{"compound": "reaction Co(tmeda)Cl2(g) + HCHO(g) → Co(s) + CH3N(CH3)CHCHN(CH3)CH3(g) + CO(g) + H2(g) + 2 HCl(g)", "system": "tmeda: tetramethylethylenediamine", "method": "rev-vdW-DF2", "remark": "this method missed its lab check, putting depositions too far uphill", "reaction energy (electronic) [eV]": 2.06, "reaction free energy ΔG(T = 200 °C, pi = 1 bar for each gas) [eV]": -0.38, "reaction free energy ΔG(T = 300 °C, pi = 1 bar for each gas) [eV]": -0.79, "reaction free energy ΔG(T = 400 °C, pi = 1 bar for each gas) [eV]": -1.20}